[r2SCAN] Ga2VO4 (Imma), wavelength: 633, thickness: 10: share of sunlight that a flat surface absorbs = 87 %, transmittance of daylight through a film 10 nm thick = 87 %, width of the hyperbolic range of photon energy = 0.00 eV, contrast of the reflectance between polarisations at 633 nm = 3 points, mean absorption of a small sphere in water from 400 to 700 nm = 4.2 μm² per μm³, mean absorption of a small sphere in water from 700 to 1350 nm = 3.6 μm² per μm³
[r2SCAN] MgIr2O6 (P321): share of sunlight that a flat surface absorbs = 56 %, transmittance of daylight through a film 10 nm thick = 59 %, plasmonic quality −ε1/ε2 at 633 nm = 0.03, reflectance at 633 nm = 34 %, mean ε2 of the transitions between bands from 800 to 2500 nm = 23.9, mean absorption of a small sphere in water from 700 to 1350 nm = 13.9 μm² per μm³
[r2SCAN] beta-USi2: share of sunlight that a flat surface absorbs = 40 %, transmittance of daylight through a film 10 nm thick = 23 %, plasmonic quality −ε1/ε2 at 633 nm = 0.11, reflectance at 633 nm = 57 %
[r2SCAN] Ti3V2O6 (C2/m), wavelength: 633, thickness: 10: share of sunlight that a flat surface absorbs = 59 %, transmittance of daylight through a film 10 nm thick = 33 %, width of the hyperbolic range of photon energy = 0.00 eV, contrast of the reflectance between polarisations at 633 nm = 13 points, mean absorption of a small sphere in water from 400 to 700 nm = 20.2 μm² per μm³, mean absorption of a small sphere in water from 700 to 1350 nm = 4.3 μm² per μm³